With r2SCAN+D3(BJ), we obtain for CsSrBr3 in Pnma (+3% (001) biaxial strain) a conduction-band effective mass of 0.37 mₑ.
With PBE, we obtain for Na2WO4 in Fd-3m (+2.4% (001) biaxial strain) a conduction-band effective mass of 0.57 mₑ.
Calculations on AlNbO4 in P-4m2 (under 5 GPa) with MS2 (remark: doubtful) yield a conduction-band effective mass of 0.71 mₑ.
With PBEsol, we obtain for Cu3TaAs2I2 in Cmm2 ((010) in-plane biaxial strain of +1.5%, no out-of-plane cell relaxation) a conduction-band effective mass of 1.31 mₑ.
With rSCAN, we obtain for a sheet of Bi2Sb4Te9 a conduction-band effective mass of 0.11 mₑ.
With LDA, we obtain for Zn6Te5Se in P31m a conduction-band effective mass of 0.09 mₑ.
With PBEsol, we obtain for Sr2CaZr3O9 in P4/mmm (under 4.5 GPa) a conduction-band effective mass of 0.48 mₑ.
With revPBE, we obtain for InAu7O4 in C2/m a conduction-band effective mass of 0.73 mₑ.
Calculations on tetragonal ZrOS in P4/nmm (+1.5% (001) biaxial strain) with r2SCAN yield a conduction-band effective mass of 0.45 mₑ.
With PBE, we obtain for Pb3Hg3Zn2Se8 in Cmm2 a conduction-band effective mass of 0.33 mₑ.
With PBE+D3, we obtain for RbAu3O2 in P-3m1 a conduction-band effective mass of 1.38 mₑ.
Calculations on Hf3ZrO8 in P-42m (-2% uniaxial strain along [001]) with r2SCAN (remark: doubtful: two programs disagree under PBEsol) yield a conduction-band effective mass of 0.88 mₑ.
With BLYP+D3(BJ), we obtain for theta-Al2O3 (-0.8% axial strain in the [010] direction) a conduction-band effective mass of 0.42 mₑ.
With PBEsol, we obtain for Al2GaPAs2 in Imm2 (remark: doubtful) a conduction-band effective mass of 0.33 mₑ.
Calculations on BiSbSe3 in Cm with r2SCAN+D3(BJ) yield a conduction-band effective mass of 0.15 mₑ.
With PBEsol, we obtain for Li2NbBiO6 in R-3 (+3% uniaxial strain along [0001]) a conduction-band effective mass of 0.74 mₑ.